wurtzite aluminum nitride, vacancy–B complex (V_N–B_Al), charge 0, spin 1/2, about Cs symmetry, nucleus: Al with 4 N at 1.88 to 1.91 Å, 2.87 Å from the atom with the most spin, mean of 2 alike, the lower in isotropic coupling's size of 2 such
functional: DFT-HSE06
remark: the isotropic part lacks core polarization
a_iso(²⁷Al): 13.1 MHz
²⁷Al dipolar hyperfine coupling b (A∥ = a_iso + 2b): 1.68 MHz